* HfZrRuRh (F-43m), (110) surface, 6.9 Å film: r2SCAN+rVV10+SOC theoretical E_gap 0.00 eV
* PtTa (#123): MGGAC mean density of states in a window of roughly ±0.2 eV centred on EF 0.521 states/eV per atom, ⟨vF⟩ 6.727 10⁵ m/s
* KPbP (P63mc), (11-20) surface, 8.3 Å film: HISS theoretical minimum vertical band gap 1.032 eV
* ZnIr₄Nb₃ (#123), (110) face, 6.1 Å slab: HSE12 work function φ 4.69 eV
* NbTe₄ (#15), Co_Nb defect, 1 in every 6 substituted: HSE06 (remark: doubtful: it includes the strain energy of another functional's geometry) substitution energy 2.04 eV
* FrLiMgTe2 (I-4m2), (100) surface, 6.9 Å film: HSE06 surface energy 0.43 J/m²
* Pd₆Sc₃YMg₂ (#107): PBEsol mean density of states in a window of roughly ±0.4 eV centred on EF 0.529 states/eV per atom, Hill-averaged shear modulus GH 35.83 GPa, Hill Young's modulus EH 97.00 GPa, frequency of the highest optical mode at Γ in the computed cell 286.1 cm^-1, ΔH_mix relative to MgSc₂Pd₃ (P4/mmm) and MgY₂Pd₃ (P4/mmm) 10.85 meV per atom, isotropic Poisson ratio (VRH) 0.353
* ZnZr₆Sb₂ (#189): optB88-vdW mean density of states in a window of roughly ±0.4 eV centred on EF 0.810 states/eV per atom
* PtRh₅Cr₆ (#71), (001) face, 16.7 Å slab: PBEsol (remark: doubtful) work function φ 4.79 eV
* BaNa₂SiSe₄ (#121), Se_Na⁰ defect, supercell size: 32 atoms, reference: pure elements: r2SCAN+D4 defect formation energy 3.81 eV
* Cu2Si (P-62m), (10-10) surface, 9.9 Å film: HSE06 theoretical E_gap 0.00 eV
* Ga2AlBN4 (P-42m), neutral N interstitial, 32-atom cell: HSE06 theoretical widest gap in the density of states around EF 2.675 eV, theoretical energy gap between occupied and unoccupied states 2.675 eV, total spin magnetic moment of the cell 1 μB, highest spin moment of any atom 0.418 μB